First-principles data

At the PET-MAD, by classical dynamics level, LiRhSiO4 [Imma, orthorhombic] (element: Li, temperature: 1200, vacancies: 2) (remark: perhaps an upper limit) shows a base-10 logarithm of the lithium tracer diffusivity D* (or its upper bound) at 1200 K and 2% vacancies on the Li sublattice, by MD using a universal MLIP of -5.55 cm²/s.